1. GaKH2 (001) surface (Cmcm), t_film = 4.5 Å: HSE06 hybrid DFT computed band gap 1.93 eV
2. Ag2CaSe2 (11-20) surface (P-3m1), t_film = 6.4 Å: DFT-LDA computed band gap 0.79 eV
3. MgCd3SeTe3 (P3m1), (11-20) surface, 6.8 Å film: DFT-LDA computed band gap 1.94 eV
4. SnLaSe (100) surface (I4/mmm), t_film = 6.3 Å: DFT (PBEsol) computed band gap 0.00 eV
5. ZnPt2Rh (11-20) surface (R-3m), t_film = 9.6 Å: HSE06 hybrid DFT computed band gap 0.00 eV
6. Sn4NiCo (11-20) surface (R-3m), t_film = 8.7 Å: DFT-LDA computed band gap 0.00 eV
7. ordered CdS0.5Te0.5 (Cm): PBEsol0 computed band gap 1.32 eV
8. MgRuO4, (001) film, about 8 Å thick ({101} on the underlying tetragonal axes), with Se for the outermost O: DFT (PBEsol) computed band gap 0.00 eV